The reaction O-H* + HfI4 → O-HfI3* + HI at a full inhibitor layer of bis(dimethylamino)dimethylsilane (bound by SiMe2(NMe2)2 + H* → SiC4H12N* + C2H7N; 1.7 per nm²) on non-crystalline HfO2 with 6.7 surface OH groups per square nanometer (1.19 nm² surface unit cell) was studied in ωB97M-V//r2SCAN+rVV10 (remark: not checked against measurements; includes a rearrangement of the surface; one patch of a glass that a learned potential made; other bonds change too), where its ΔE_rxn (separated reactants → separated products) equals -2.92 eV.
Within r2SCAN+rVV10//rev-vdW-DF2, formation of cyclo[CCCH(O)CHCH]* and H* from cyclo[CCH(O)CHCHCH]* on the Ru(10-15) facet (remark: not checked against measurements) is found to have a reaction energy relative to isolated adsorbed species, without coadsorbate interactions of -0.20 eV.
The reaction O-H* + ZrCl4 → O-ZrCl3* + HCl on non-crystalline SiO2 with 4.1 surface OH groups per square nanometer (1.45 nm² surface unit cell) was studied in optB88-vdW//r2SCAN+rVV10 (remark: not checked against measurements; one patch of a glass that a learned potential made; the slab has a lower form), where its ΔE, separated reactants → adsorbed products equals -1.06 eV, its ΔE_rxn (separated reactants → separated products) equals -0.58 eV and its byproduct desorption energy, E_des equals 0.49 eV.
breakdown of SiH3OH already adsorbed on molybdenum (110) into SiH3* and OH* was studied in optB88-vdW//rev-vdW-DF2 (remark: not checked against measurements), where its reaction energy relative to isolated adsorbed species, without coadsorbate interactions equals -0.34 eV.
dissociation of adsorbed Rh(CH2CHCHCH) into Rh* and CH2CHCHCH* on Rh(111) was studied in optB88-vdW//rev-vdW-DF2 (remark: this method puts whole depositions too far uphill), where its reaction energy relative to isolated adsorbed species, without coadsorbate interactions equals 0.24 eV.
the surface reaction CH3N(CH)CH2_ads → CH3N(C)CH2_ads + H_ads on single-crystal Ir(111) was studied in r2SCAN+rVV10//rev-vdW-DF2 (remark: not checked against measurements), where its reaction energy relative to isolated adsorbed species, without coadsorbate interactions equals -0.03 eV.
Within r2SCAN+rVV10, the reaction Si-O + NH3 → Si-NH2 + H-O of one molecule with one Si-O bond in organosilica glass (SiCOH) with equimolar CH3 and Si (model composition Si22C22O33H66) (at one Si–O–Si bridge of 128° chosen for a low-energy transition state and product, scissile bond 1.65 Å, 3 O and 1 C around the attacked Si, 2 Si around the leaving O) (remark: this method missed its lab check on reaction energies; the glass is a bond-switching model) is found to have a reaction energy relative to the gas-phase molecule and the pristine glass (negative = exothermic) of -0.11 eV.